First-principles data

Within SOGGA, As1 Nb2 P3 Ta2 (Cm) is found to have an energy of mixing from Nb4AsP3 and Ta4AsP3 in the Cm structure of -1.042 meV/atom.